Calculations on a (001)-oriented surface of Ru₃Ga₄ in C2/m (14.3 Å thick film) with DFT-r2SCAN (remark: doubtful: it includes the strain energy of another functional's geometry) yield a surface formation energy of 1.5 J m-2. Calculations on K₃P in P6₃/mmc with DFT-r2SCAN yield a computed E_g^dir of 0.900 eV. Calculations on a Bi_Ge center in ordered ZnSi₀.₅Ge₀.₅As₂ in I-4 (substitution level 1/4) with DFT-PBE (remark: doubtful) yield a net spin magnetic moment per cell of 0.171 μB and a maximum spin magnetic moment on a single atom of 0.012 μB. Calculations on a (010)-oriented surface of Ir₃Rh in C2/m (6.8 Å thick film) with DFT (LDA) yield a work function of 4.6 eV. Calculations on ordered Mg₀.₅Cd₀.₅Se in R3m with DFT-r2SCAN yield a lattice parameter a of 4.275 Å and a unit-cell edge length c of 20.89 Å. Calculations on a (100)-oriented surface of InBi in P4/nmm (12.2 Å thick film) with DFT (LDA) (remark: doubtful) yield an electronic density of states near the Fermi level (within about 0.2 eV) of 0.458 states/eV per atom. Calculations on an Au_Mg center (12-fold site) in Mg₂In in P-62m (dopant: Au, 5.56%) with revPBE yield an electronic density of states near the Fermi level (within about 0.4 eV) of 0.395 states/eV per atom. Calculations on a (0001)-oriented surface of hexagonal diamond Sn in P6₃/mmc (hydrogen-terminated film, 3.8 Å thick) with DFT-r2SCAN yield a centre-to-centre vertical distance between the film's highest and lowest atoms other than hydrogen of 0.841 Å and a d_min (non-H atoms only) of 2.801 Å.